Relaxed structures from a DFT study of NiGe (Pnma); MnP-type structure, axes b < a < c, in shear on (010) along [001]

They can include metastable forms, forms that only their symmetry keeps from distorting, and reference structures, such as a clean host or a free molecule. Many lattices were held, and may come from another functional.

The crystal (NiGe), relaxed in r2SCAN with its shear strain held at 1.4% and its other strains free:
{"group": "P2_1/c", "cell": {"a": 3.455, "b": 5.309, "c": 6.705, "beta": 120.21}, "sites": [["Ge", "4e", 0.3383, 0.1902, 0.0863], ["Ni", "4e", 0.0569, 0.5054, 0.8079]]}

The crystal (NiGe), relaxed in r2SCAN with its shear strain held at 3.5% and its other strains free:
{"group": "P2_1/c", "cell": {"a": 3.463, "b": 5.297, "c": 6.653, "beta": 119.35}, "sites": [["Ge", "4e", 0.1584, 0.691, 0.9135], ["Ni", "4e", 0.4458, 0.0053, 0.1931]]}

The crystal (NiGe), relaxed in r2SCAN with its shear strain held at 7% and its other strains free:
{"group": "P2_1/c", "cell": {"a": 3.491, "b": 5.254, "c": 6.591, "beta": 117.93}, "sites": [["Ge", "4e", 0.1527, 0.6934, 0.4133], ["Ni", "4e", 0.4531, 0.0051, 0.6962]]}

The crystal (NiGe), relaxed in r2SCAN with its shear strain held at 10.5% and its other strains free:
{"group": "P2_1/c", "cell": {"a": 3.516, "b": 5.176, "c": 6.581, "beta": 116.19}, "sites": [["Ge", "4e", 0.3523, 0.1995, 0.5849], ["Ni", "4e", 0.032, 0.5044, 0.2964]]}

The crystal (NiGe), relaxed in r2SCAN with its shear strain held at 9.63% and its other strains free:
{"group": "P2_1/c", "cell": {"a": 3.511, "b": 5.197, "c": 6.579, "beta": 116.65}, "sites": [["Ge", "4e", 0.351, 0.1976, 0.5856], ["Ni", "4e", 0.0364, 0.5046, 0.2984]]}

The crystal (NiGe), relaxed in r2SCAN with its shear strain held at 8.75% and its other strains free:
{"group": "P2_1/c", "cell": {"a": 3.506, "b": 5.224, "c": 6.57, "beta": 117.17}, "sites": [["Ge", "4e", 0.3501, 0.1953, 0.5865], ["Ni", "4e", 0.0419, 0.5049, 0.3014]]}

The crystal (NiGe), relaxed in r2SCAN with its shear strain held at 9.19% and its other strains free:
{"group": "P2_1/c", "cell": {"a": 3.508, "b": 5.214, "c": 6.571, "beta": 116.93}, "sites": [["Ge", "4e", 0.1494, 0.6962, 0.9139], ["Ni", "4e", 0.4603, 0.0048, 0.1997]]}

The crystal (NiGe), relaxed in PBEsol with its shear strain held at 1.4% and its other strains free:
{"group": "P2_1/c", "cell": {"a": 3.453, "b": 5.312, "c": 6.647, "beta": 120.5}, "sites": [["Ge", "4e", 0.3412, 0.1886, 0.0891], ["Ni", "4e", 0.0602, 0.5072, 0.811]]}

The crystal (NiGe), relaxed in PBEsol with its shear strain held at 3.5% and its other strains free:
{"group": "P2_1/c", "cell": {"a": 3.462, "b": 5.304, "c": 6.591, "beta": 119.67}, "sites": [["Ge", "4e", 0.3448, 0.189, 0.0894], ["Ni", "4e", 0.0583, 0.5072, 0.8105]]}

The crystal (NiGe), relaxed in PBEsol with its shear strain held at 7% and its other strains free:
{"group": "P2_1/c", "cell": {"a": 3.491, "b": 5.266, "c": 6.517, "beta": 118.34}, "sites": [["Ge", "4e", 0.351, 0.1909, 0.0901], ["Ni", "4e", 0.0525, 0.5071, 0.8081]]}

The crystal (NiGe), relaxed in PBEsol with its shear strain held at 8.75% and its other strains free:
{"group": "P2_1/c", "cell": {"a": 3.511, "b": 5.231, "c": 6.495, "beta": 117.66}, "sites": [["Ge", "4e", 0.3541, 0.1927, 0.0902], ["Ni", "4e", 0.0479, 0.5069, 0.8057]]}

The crystal (NiGe), relaxed in PBEsol with its shear strain held at 14% and its other strains free:
{"group": "P2_1/c", "cell": {"a": 3.582, "b": 5.044, "c": 6.535, "beta": 115.15}, "sites": [["Ge", "4e", 0.1348, 0.7075, 0.9126], ["Ni", "4e", 0.4792, 0.0049, 0.2105]]}

The crystal (NiGe), relaxed in PBEsol with its shear strain held at 12.25% and its other strains free:
{"group": "P2_1/c", "cell": {"a": 3.548, "b": 5.141, "c": 6.489, "beta": 116.04}, "sites": [["Ge", "4e", 0.1396, 0.6992, 0.911], ["Ni", "4e", 0.4659, 0.0057, 0.2018]]}

The crystal (NiGe), relaxed in PBEsol with its shear strain held at 10.5% and its other strains free:
{"group": "P2_1/c", "cell": {"a": 3.531, "b": 5.19, "c": 6.487, "beta": 116.89}, "sites": [["Ge", "4e", 0.3572, 0.1954, 0.0899], ["Ni", "4e", 0.0418, 0.5064, 0.8024]]}

The crystal (NiGe), relaxed in RPBE with its shear strain held at 1.4% and its other strains free:
{"group": "P2_1/c", "cell": {"a": 3.528, "b": 5.433, "c": 6.821, "beta": 120.34}, "sites": [["Ge", "4e", 0.1597, 0.6896, 0.9118], ["Ni", "4e", 0.4414, 0.0055, 0.1905]]}

The crystal (NiGe), relaxed in RPBE with its shear strain held at 3.5% and its other strains free:
{"group": "P2_1/c", "cell": {"a": 3.536, "b": 5.424, "c": 6.766, "beta": 119.49}, "sites": [["Ge", "4e", 0.1564, 0.6902, 0.9116], ["Ni", "4e", 0.4436, 0.0055, 0.1911]]}

The crystal (NiGe), relaxed in RPBE with its shear strain held at 7% and its other strains free:
{"group": "P2_1/c", "cell": {"a": 3.564, "b": 5.384, "c": 6.695, "beta": 118.11}, "sites": [["Ge", "4e", 0.3495, 0.1922, 0.5888], ["Ni", "4e", 0.0503, 0.5054, 0.3062]]}

The crystal (NiGe), relaxed in RPBE with its shear strain held at 14% and its other strains free:
{"group": "P2_1/c", "cell": {"a": 3.661, "b": 5.161, "c": 6.703, "beta": 115.01}, "sites": [["Ge", "4e", 0.1354, 0.709, 0.4133], ["Ni", "4e", 0.4807, 0.0035, 0.712]]}

The crystal (NiGe), relaxed in RPBE with its shear strain held at 8.75% and its other strains free:
{"group": "P2_1/c", "cell": {"a": 3.58, "b": 5.351, "c": 6.675, "beta": 117.36}, "sites": [["Ge", "4e", 0.1476, 0.6943, 0.4114], ["Ni", "4e", 0.4551, 0.005, 0.6964]]}

The crystal (NiGe), relaxed in RPBE with its shear strain held at 12.25% and its other strains free:
{"group": "P2_1/c", "cell": {"a": 3.616, "b": 5.258, "c": 6.67, "beta": 115.71}, "sites": [["Ge", "4e", 0.3587, 0.2011, 0.0872], ["Ni", "4e", 0.0304, 0.5039, 0.7959]]}

The crystal (NiGe), relaxed in RPBE with its shear strain held at 11.81% and its other strains free:
{"group": "P2_1/c", "cell": {"a": 3.612, "b": 5.275, "c": 6.664, "beta": 115.95}, "sites": [["Ge", "4e", 0.3578, 0.1997, 0.0877], ["Ni", "4e", 0.0331, 0.504, 0.7974]]}

The crystal (NiGe), relaxed in RPBE with its shear strain held at 10.95% and its other strains free:
{"group": "P2_1/c", "cell": {"a": 3.604, "b": 5.299, "c": 6.663, "beta": 116.38}, "sites": [["Ge", "4e", 0.1438, 0.6978, 0.9119], ["Ni", "4e", 0.4633, 0.0043, 0.2005]]}

The crystal (NiGe), relaxed in RPBE with its shear strain held at 11.37% and its other strains free:
{"group": "P2_1/c", "cell": {"a": 3.609, "b": 5.289, "c": 6.663, "beta": 116.18}, "sites": [["Ge", "4e", 0.357, 0.1986, 0.0879], ["Ni", "4e", 0.0351, 0.5042, 0.7986]]}

The crystal (NiGe), relaxed in RPBE with its shear strain held at 10.5% and its other strains free:
{"group": "P2_1/c", "cell": {"a": 3.597, "b": 5.312, "c": 6.664, "beta": 116.57}, "sites": [["Ge", "4e", 0.3553, 0.1969, 0.0881], ["Ni", "4e", 0.0387, 0.5046, 0.8006]]}
